Calculations on Zr4CN3 (Pm-3m) with PET-MAD-S 1.6 (machine-learned potential) yield an enthalpy of formation of -1.79 eV/atom.

With DFT (PBE), we obtain for CsTlI2 (P4/mmm) (remark: without LO-TO splitting) a highest Γ-point phonon frequency of 71 1/cm.